Simulation summary

## (10-10)-oriented rhombohedral ordered Mg0.5Zn0.5O surface (R-3m), thickness t = 5.3 Å
PBE results
E_vac − E_VBM: 4.8 eV

## TaRu2Al (P4/mmm)
PBE results
C33: 417.8 GPa
C44: 108.5 GPa

## (11-20)-oriented trigonal Ga3P2As surface (P3m1), thickness t = 3.9 Å
MS2 results
theoretical Eg (direct): 2.279 eV

## TaW (Cmmm), (010) surface, 6.9 Å film
r2SCAN results
electronic DOS in a window of about ±0.2 eV centered on the Fermi energy: 0.879 states/eV per atom

## cubic trinickel silicide (Ni3Si) (Pm-3m)
PBEsol results
mean atomic volume: 10 A^3/atom

## ordered In0.5Ga0.5N, (11-20)-oriented film, film thickness ~8 Å, plane indexed on the ordered lattice, Bi replacing the outermost In atoms
HSE06@PBE results
theoretical energy gap: 2.4 eV

## (110)-oriented cubic AgPb surface (Pm-3m), thickness t = 12.9 Å
PBE results
theoretical energy gap: 0.0 eV

## IrCo2NiSi4 (Pm), Cu substituting for Co (site 1 of 2), 1 in 8
MACE-MPA-0 (machine-learned potential) results
substitutional energy: 1.2 eV

## trigonal Ga2AlAs3 (P3m1)
PBE+D4 results
theoretical Eg (direct): 0.474 eV

## BaCuRuAs2 (I-4m2), (100) surface, 8.3 Å film
r2SCAN+rVV10 results
vacuum work function: 3.6 eV

## (11-20)-oriented trigonal ordered Mg0.5Zn0.5Te surface (P3m1), thickness t = 4.4 Å
HSE06@PBE results
conduction band minimum below the vacuum level: 2.7 eV

## Sc2Pb (P63/mmc), (10-10) surface, 8.9 Å film
LDA results
remark: doubtful: it includes the strain energy of another functional's geometry
surface formation energy: 1.3 J/m^2

## rhombohedral GST124 (GeSb2Te4) (R3m), two-dimensional crystal, 2 ML
optB88-vdW results
remark: doubtful
conduction band minimum below the vacuum level: 5.2 eV

## tetragonal CuPbO2 (P4mm), two-dimensional crystal, 1-layer slab
LDA results
electronic DOS in a window of about ±0.2 eV centered on the Fermi energy: 0.233 states/eV per atom

## orthorhombic Cd2ZnSeTe2 (Imm2), vanadium incorporated on the Zn sublattice, substituted fraction x = 1/5
PBEsol results
remark: doubtful: the moment doesn't fit the electron count, so bands are partly filled on this k-mesh
total magnetization of the cell: 2.813 Bohr magnetons
maximum local spin moment: 2.203 Bohr magnetons

## YScTa2O8 (P1)
HSE06 results
remark: doubtful: it includes the strain energy of another functional's geometry
excess enthalpy over a mechanical mixture of P21 YTaO4 and P21 ScTaO4: 7.691 meV per atom

## Zn3Sn (Pmmn), Ga substituting for Zn (next to 3 Sn and 7 Zn), 4.17% Ga
PBE results
lattice parameter a: 4.234 Å
length of lattice vector b: 5.449 Å
cell parameter along the c axis: 6.606 Å
average distance from the dopant site to its 10 nearest neighbors: 2.891 Å
relative variation of the volume per atom: 0.579 %

## rhombohedral ordered Si0.5Ge0.25Sn0.25 (R3m)
HSE06 results
theoretical energy gap: 0.7 eV

## rhombohedral potassium chromium disulfide (KCrS2) (R-3m), (11-20) face, thickness t = 3.6 Å
LDA results
remark: doubtful: it includes the strain energy of another functional's geometry
surface formation energy: 0.5 J/m^2

## (11-20)-oriented hexagonal LiIr surface (P-6m2), thickness t = 4.0 Å
PBEsol results
vacuum work function: 3.7 eV

## (110)-oriented θ-alumina surface (C2/m), thickness t = 5.7 Å
PBE results
mean nearest-neighbour (NN) spacing: 1.784 Å
vertical distance between the film's topmost and bottommost nuclei: 5.001 Å
shortest nearest-neighbor distance: 1.726 Å

## monoclinic BiSbBr6 (C2)
LDA results
mean atomic volume: 32 A^3/atom

## (010)-oriented orthorhombic ScCoSi surface (Pnma), thickness t = 4.0 Å
PBEsol results
mean nearest-neighbour (NN) spacing: 2.290 Å
vertical distance between the film's topmost and bottommost nuclei: 2.212 Å
shortest nearest-neighbor distance: 2.199 Å

## tetragonal CoNiSi4 (P4/mmm), Fe incorporated on the Ni sublattice (FeNi), substituted fraction x = 1/4
PBE results
electronic DOS in a window of about ±0.4 eV centered on the Fermi energy: 0.284 states/eV per atom

## trigonal InAl2P3 (P3m1)
PET-OMat-S (machine-learned potential) results
mean atomic volume: 23 A^3/atom

## monoclinic ordered Hf0.5Ti0.5SeTe (Pm)
r2SCAN results
electronic DOS in a window of about ±0.4 eV centered on the Fermi energy: 0.351 states/eV per atom

## cubic ordered KI0.25Cl0.75 (Pm-3m), neutral vacant K site (VK) (next to 4 Cl and 2 I), 32-atom host supercell
r2SCAN results
total magnetization of the cell: 0.999 Bohr magnetons
maximum local spin moment: 0.295 Bohr magnetons

## (100)-oriented body-centered tetragonal zinc oxide surface, thickness t = 11.1 Å
HSE06@PBE results
remark: doubtful: differences from other cells or methods may come from unequal k-meshes, smearings or other settings
theoretical Eg (direct): 2.735 eV
experiment: bulk ZnO (wurtzite, P63mc): band gap = 3.37 eV

## rhombohedral BiSbSTe2 (R3m)
PET-MAD-S 1.6+D3(BJ) (machine-learned potential) results
bulk elastic modulus: 33 GPa

## trigonal CdSiCTe (P3m1)
PBEsol results
lattice parameter a: 3.846 Å
cell parameter along the c axis: 6.745 Å
density: 5.383 g/cc
mean nearest-neighbour (NN) spacing: 2.111 Å
shortest nearest-neighbor distance: 1.755 Å

## monoclinic SnGe4C (Cm)
PBEsol results
lattice parameter a: 20.33 Å
length of lattice vector b: 3.850 Å
cell parameter along the c axis: 6.706 Å
density: 5.644 g/cc
mean nearest-neighbour (NN) spacing: 2.262 Å
β angle of the conventional unit cell: 109.2 deg

## trigonal magnesium alanate (MgAl2H8) (P-3m1), two-dimensional crystal, 2 ML
HSEsol results
conduction band minimum below the vacuum level: 2.9 eV